DFT results

Al13P2 (space group No. 166) was studied in PET-MAD-S 1.6 (machine-learned potential), where its minimum optical phonon frequency ω_min at the Γ point (imaginary modes negative) equals -147.3 1/cm.
Within PET-MAD-S 1.6 (machine-learned potential), Ga4Al3P2As5 (space group No. 44) is found to have a minimum optical phonon frequency ω_min at the Γ point (imaginary modes negative) of 51.36 1/cm.
Within PET-OMat-S (machine-learned potential), TaMoNiAl9 (space group No. 146) is found to have a minimum optical phonon frequency ω_min at the Γ point (imaginary modes negative) of 107.4 1/cm.
ordered Mg0.2Hg0.4Zn0.4Se (space group No. 160) was studied in PBEsol, where its minimum optical phonon frequency ω_min at the Γ point (imaginary modes negative) equals 18.41 1/cm.
HfMn2Sb2 (space group No. 139) was studied in SevenNet-0 (machine-learned potential), where its minimum optical phonon frequency ω_min at the Γ point (imaginary modes negative) equals 33.24 1/cm.
ordered GaTe0.5Se0.5 (space group No. 164) was studied in BEEF-vdW, where its minimum optical phonon frequency ω_min at the Γ point (imaginary modes negative) equals 26.24 1/cm.
Ba3Bi2P4 (space group No. 15) was studied in SevenNet-0 (machine-learned potential) (remark: doubtful: it relaxed to a cell whose proportions differ from the given one's by over 8%), where its minimum optical phonon frequency ω_min at the Γ point (imaginary modes negative) equals 39.51 1/cm.
Within r2SCAN, FrK2Ag3Sb2 (space group No. 166) is found to have a minimum optical phonon frequency ω_min at the Γ point (imaginary modes negative) of 41.22 1/cm.
Within HSE06, ReO3 (space group No. 191) is found to have a minimum optical phonon frequency ω_min at the Γ point (imaginary modes negative) of 34.60 1/cm.
Within EAM (force field), Co4Ni3 (space group I4/mmm) is found to have a minimum optical phonon frequency ω_min at the Γ point (imaginary modes negative) of 91.82 1/cm.
Within PBEsol, TaW5Re (space group No. 42) is found to have a minimum optical phonon frequency ω_min at the Γ point (imaginary modes negative) of 52.53 1/cm.
Ni2Ga2Se5 (space group No. 164) was studied in LDA, where its minimum optical phonon frequency ω_min at the Γ point (imaginary modes negative) equals 30.67 1/cm.